First-principles data

ferroelectric LiTaO3 (space group R3c), H on O's site
functional: r2SCAN with HSE06 band edges
remark: a further charge may be stable; this method missed its lab check
highest thermodynamically stable charge state: 1 e
lowest thermodynamically stable charge state: 0.00 e

W-decorated Σ3 (112)[1-10] coherent twin boundary of bcc Mo, substitutional at Mo site, 2.74 solute atoms/nm²
functional: PBEsol + Landauer transport
remark: the same calculation in r2SCAN missed its lab check on pure metals' clean boundaries; the solute hardly binds there; the solute's site lies off the boundary plane; may not be converged
impurity-induced excess boundary resistance (resistance × area): 0.008 fΩ m²
areal resistance: 0.656 fΩ m²
mean electron reflection probability: 44.8 %
area-normalised Landauer conductance, G/A: 0.6835 ×10¹⁵ S/m²

one HF molecule on free-standing graphene with a divacancy whose 4 rim atoms are replaced by O, in the physisorbed state
functional: r2SCAN+rVV10
center-of-mass distance from the midplane of the sheet: 2.19 Å
centre-of-mass distance from the centre of the defect measured parallel to the sheet: 0.26 Å
angle between the line from the molecule's F to its H and the normal that points away from the sheet: 164 degrees
net molecular charge (Bader): -0.02 e
shortest contact distance d_min from H in the molecule to O in the sheet: 2.05 Å
F-H bond length in the molecule: 0.939 Å

hydroxylated (101) face of α-cristobalite SiO2 with 4.9 OH nm⁻² present as single silanols, band of the antisymmetric C-H stretch of CH3 bonded to N (the highest in wavenumber of 3 such; one mode per cell) at the reacting site after the step O-H* + Hf(NEtMe)4 → O-Hf(NEtMe)3* + HNEtMe, 1.6 nm² per periodic cell
functional: r2SCAN+rVV10
remark: such values missed their lab check in r2SCAN+rVV10; the product may have lower forms
harmonic normal-mode frequency: 3126 cm^-1
band position with Morse anharmonic correction: 2993 cm^-1
ν̃_harm with H replaced by ²H: 2309 cm^-1

Si (Fd-3m) with Ge on 1.85% of the Si sites (9.2×10²⁰ cm⁻³), periodic array of neutral dopants, at the undoped r2SCAN lattice, no spin-orbit coupling
functional: TASK on r2SCAN geometries
remark: not checked against measurements
ΔE_VBM (doped minus undoped, host cores aligned): 0.012 eV
spectral weight PKm(k) of the valence band edge state: 100 %
Ge-projected weight of the valence-band edge: 3.2 %
host-core-aligned shift of the conduction band minimum (CBM) with doping: 0.006 eV
spectral weight retained by the conduction band edge: 99 %
germanium character of the conduction band edge: 2.1 %

amorphous gallium-zinc oxide (1:2 Ga:Zn), O atom (bonded to 1 Ga and 3 Zn at 1.86 to 1.99 Å), quenched sample no. 1, free of defects
functional: LAK on r2SCAN geometries
remark: such values missed their lab check; a learned potential made the glass; the sign means little, as η is near 1
¹⁷O quadrupolar coupling constant C_Q: -2.29 MHz

Al(CH3CH(CH2)CH3)2Cl adsorbed on Al/Sc-terminated Al3Sc(111)
functional: optB88-vdW//rev-vdW-DF2
remark: the same calculation in rev-vdW-DF2 missed its lab check
adsorption energy (negative values indicate binding): -2.01 eV
formation energy (reference phases: Al(s), CH4(g), HCl(g), H2(g)): 1.76 eV

zirconium disilicide (space group Cmcm, #63), Si_i center
functional: PBEsol + dilute-defect thermodynamics
remark: not checked against measurements
low-temperature effective formation energy at exact stoichiometry: 2.97 eV

amorphous Ga2O3, O atom (bonded to 3 Ga; 2.91 Å from the defect) at interstitial H (charge -1; as a hydroxyl; nearest metals Ga at 2.4 Å, Ga at 2.5 Å, Ga at 2.5 Å, Ga at 2.6 Å and Ga at 2.9 Å)
functional: HSE06 on r2SCAN geometries
remark: such values missed their lab check; a learned potential made the glass; metals trap two of the electrons, and in HSE06 such forms are almost never as stable as charge +1
¹⁷O quadrupolar coupling constant C_Q: 6.66 MHz

C–C bond cleavage in C2* to give 2 C* on Rh(111)
functional: harmonic transition-state theory on rev-vdW-DF2
remark: this method missed its lab check on barriers
200 °C forward rate constant, log10(k/s⁻¹): 2.3
300 °C forward rate constant, log10(k/s⁻¹): 4.2
400 °C forward rate constant, log10(k/s⁻¹): 5.5
log10(k_rev/s⁻¹) at 300 °C, per site at unit coverages: -2.0

amorphous In-Ga-Zn oxide (In:Ga:Zn = 4:2:3), In atom (bonded to 5 O at 2.06 to 2.38 Å), defect-free, quenched sample 4
functional: HSE06 on r2SCAN geometries
remark: such values missed their lab check, which had only other elements; a learned potential made the glass
¹¹⁵In nuclear quadrupole coupling constant (C_Q): 105 MHz

beta-silicon nitride, Ta_i center, charge +1, spin 1, about S6 symmetry, nucleus: N with 3 Si at 1.71 to 1.73 Å, 4.46 Å from the atom with the most spin, mean of 6 alike
functional: HSE06 hybrid DFT
isotropic hyperfine parameter A_iso of ¹⁴N: 0.53 MHz
¹⁴N anisotropic hyperfine constant b (A∥ = a + 2b): 0.10 MHz
¹⁴N nuclear quadrupole coupling constant: -2.42 MHz
ηQ: 0.05
Voronoi atomic spin population ρ: 0.002 electrons
PAW-sphere p spin population of the atom: 0.001 electrons

ZrN(100)-supported In_6 cluster (bare support), lowest-energy isomer identified, without surface reaction
functional: r2SCAN+rVV10
remark: this method missed its lab check; the program warned about an electronic state
energy to remove one atom from the cluster as an isolated adatom: 0.28 eV

Co + Co system (two neutral atoms in free space), head-on impact, CM-frame energies, lowest electronic state obtained
functional: scalar-relativistic r2SCAN
remark: not checked against measurements
r_min at 1000 eV: 0.520 Å
r_min at 3000 eV: 0.3694 Å

zinc-blende SiGe (space group F-43m), interstitial B, an ordered alloy, charge +1, C3v symmetry, local vibrational mode: the 3rd highest of 3 found about its light atoms, mostly of atoms other than the defect's B, 2-fold degenerate, in a phonon gap
functional: HSE06 at r2SCAN's lattice
remark: its lab check passed, but had no case like this; the structure may be metastable in r2SCAN; further local modes may be missing
ω_harm (64-site cell, 1 k-point): 269 cm^-1

gaseous CoH(CO)2, name: dicarbonylhydridocobalt
functional: ωB97M-V//ωB97X-D3(BJ)
Co 3d component of the MO hosting the attached electron after geometry relaxation of the anion: 68 %
C 2p component of the MO hosting the attached electron after geometry relaxation of the anion: 15 %
O 2p component of the MO hosting the attached electron after geometry relaxation of the anion: 9 %
C 2s component of the MO hosting the attached electron after geometry relaxation of the anion: 4 %
fraction of the relaxed anion's excess-electron orbital outside the occupied free-atom shells: 4 %
rms radius of the anion orbital holding the extra electron after geometry relaxation: 1.4 Å

non-crystalline InGaZnO4, Zn atom (bonded to 4 O; 3.97 Å from the defect) at interstitial H (charge -1; as a hydroxyl; nearest metals Zn at 2.5 Å, Ga at 2.6 Å, Ga at 2.6 Å, Zn at 2.7 Å and In at 3.0 Å)
functional: LAK on r2SCAN geometries
remark: such values missed their lab check; a learned potential made the glass; it may ionize in a larger cell; metals trap two of the electrons, and in HSE06 such forms are almost never as stable as charge +1; includes a lasting rearrangement of the glass
⁶⁷Zn quadrupole coupling C_Q (eQV_zz/h): 19.7 MHz

gaseous Ta(SH)3, name: tris(sulfanyl)tantalum
functional: ωB97X-D3(BJ)
remark: a ground state's spin is unsure; the neutral has a lower form
distance from central Ta to ligand S: 2.289 Å
smallest angle between two Ta–S bonds at the same Ta atom: 119 °
maximum S–Ta–S valence angle: 121 °

CH3* + SiCl* formation from SiClCH3* on the (210) plane of TiSi with a terminating Si layer (unit cell edges b < c < a)
functional: RPBE//rev-vdW-DF2
remark: not checked against measurements
energy of reaction with all species adsorbed separately: 0.96 eV

alpha-Al2O3 (space group R-3c), Sr on Al's site
functional: HSE06 hybrid DFT
remark: a lower state may be missing; a further charge may be stable; not checked against measurements
highest thermodynamically stable charge state: 1 e
lowest thermodynamically stable charge state: -1 e

a-InGaZnO (In:Ga:Zn = 1:3:2), Ga atom (bonded to 4 O at 1.80 to 1.86 Å) (the higher in coupling of 2 such), quenched sample no. 4, free of defects
functional: r2SCAN meta-GGA
remark: such values missed their lab check; a learned potential made the glass
⁷¹Ga quadrupole coupling C_Q (eQV_zz/h): 19.9 MHz
asymmetry parameter η of the electric field gradient tensor: 0.58

gaseous Ge(SiH3), name: (silyl)germanium
functional: binary-encounter-Bethe (BEB) theory on Hartree-Fock orbitals with an ωB97M-V threshold
remark: not checked against measurements
maximum total electron ionization cross section σ_max: 9.20 Å²
peak position of the electron-impact ionization cross section: 50 eV

Si(100)-(2×1), with one OH and one H on each dimer, and every OH on the same side of the row, etch step (*Si)2(*SiH)Si(OH) + HF(g) + HF(g) → (*Si)(*SiH)SiF(OH) + *SiH + HF(g) (HF breaking the Si-Si back bond, with a second HF as the proton's relay), 1.18 nm² cell
functional: r2SCAN+rVV10
ZPE correction to Ea (from the adsorbed state): -0.18 eV
ZPE correction to the transition-state energy (vs. separated reactants): 0.00 eV
ZPVE correction to the pre-reaction co-adsorption energy of both molecules: 0.18 eV
change in zero-point energy from the separated reactants to the separated products: 0.04 eV

zinc-blende GaAs (space group F-43m), C on As's site, charge -1, no free-carrier scattering
functional: PBEsol (partly with r2SCAN force constants) + T-matrix and Boltzmann transport
remark: the same calculation in r2SCAN missed its lab check on dopants that give free carriers; the defect's scattering is probably a little low
defect density threshold for 10% suppression of κph at T = 300 K: 2.6e+19 cm⁻³
defect density threshold for 50% suppression of κph at T = 300 K: 4.5e+20 cm⁻³

aqueous cleavage of the Si-O bond of SiH2(SiH3)-OH (a cluster model of silicon) by F⁻, with 3 extra explicit water molecules and 1 M etchant, via an associative route
functional: ωB97M-V/C-PCM//B3LYP-D4
remark: this method missed its lab check; rough, as its top isn't a saddle
overall free-energy barrier ΔG‡ (25 °C, largest climb from the reactants or any earlier minimum): 85.7 kJ/mol
log10(k_Eyring/s⁻¹) per bond at 25 °C with 1 mol/L etchant: -2.2

wz-ZnO with a cation-site Mg concentration of 16.7%, film orientation (0001), -3% biaxial strain, Zn40Mg8O48 simulation cell, one quasi-random structure
functional: r2SCAN meta-GGA
remark: not checked against measurements
thickness coupling coefficient kt²: 4.4 %

substrate-free ZrO2 film 3 cation layers thick, cut parallel to the (100) plane of the tetragonal P42/nmc crystal, indexing cell: 3.6 × 3.6 × 5.2 Å, adsorbates: none
functional: LDA on r2SCAN+rVV10 geometries
remark: not checked against measurements; the film left that phase as it relaxed, and what it became depends on the search
surface excess energy per unit area relative to the parent crystal, averaged over both sides: 1.600 J m-2
energy difference E − Em (m: bulk monoclinic P21/c phase): 1300.4 meV per cation
absolute value of the vacuum-level discontinuity across the film: 0.08 eV

InAs (space group P63mc), prismatic stacking fault on (11-20), with a shift of 1/2[1-101]
functional: r2SCAN meta-GGA
remark: not checked against measurements
planar fault energy: 344 mJ/m²

amorphous gallium-zinc oxide (5:1 Ga:Zn), O atom (bonded to 3 Ga and 1 Zn; 3.50 Å from the defect) at interstitial H (charge +1; as a hydroxyl; nearest metals Zn at 2.4 Å, Ga at 2.6 Å, Ga at 2.6 Å, Zn at 2.8 Å and Zn at 2.8 Å)
functional: LAK on r2SCAN geometries
remark: such values missed their lab check; a learned potential made the glass
¹⁷O quadrupolar coupling constant C_Q: 2.26 MHz

a-InGaZnO (In:Ga:Zn = 3:1:1), H atom (neighbours In at 1.86 Å (which has 5 O), In at 2.12 Å (5 O); nearest O at 2.46 and 2.62 Å) at interstitial H (charge -1; as H on metal; nearest metals In at 1.9 Å, In at 2.1 Å, In at 2.9 Å, In at 3.2 Å and In at 3.7 Å)
functional: LAK on r2SCAN geometries
remark: such values missed their lab check, which had only other elements; a learned potential made the glass; usually not the lowest form at this charge; includes a lasting rearrangement of the glass
²H QCC (C_Q): 0.035 MHz
asymmetry parameter η of the electric field gradient tensor: 0.66

bare Ru(0001), reaction MoO2Cl2 → MoO2Cl* + Cl* at a full inhibitor layer of ethanol (bound by EtOH → C2H5O* + ½ H2; 5.7 per nm²), 1.57 nm² cell, gas at 10 Pa
functional: transition-state theory on rev-vdW-DF2//r2SCAN+rVV10
remark: not checked against measurements; from a constrained structure, not a true saddle; the adsorbed precursor is ionized, so this holds only at about one per cell; the inhibitors move aside, over an unknown barrier; the top may be a constrained point on the way into the layer; with estimated vibrations
log10 of the net rate per site in s⁻¹ at 250 °C, for this reaction in the absence of competing ones: -3.5
log10 of the net rate per site in s⁻¹ at 400 °C, for this reaction in the absence of competing ones: -2.9
log10 of the net rate per site in s⁻¹ at 550 °C, for this reaction in the absence of competing ones: -4.3

gallium nitride, As_N center, charge +1, spin 1/2, about C1 symmetry, nucleus: N with 4 Ga at 1.93 to 1.97 Å, 3.2 Å from the atom with the most spin
functional: HSE06 hybrid DFT
isotropic hyperfine parameter A_iso of ¹⁴N: 8.92 MHz
¹⁴N anisotropic hyperfine constant b (A∥ = a + 2b): 4.78 MHz
Voronoi atomic spin population ρ: 0.091 electrons
PAW-sphere s spin population of the atom: 0.004 electrons
PAW-sphere p spin population of the atom: 0.065 electrons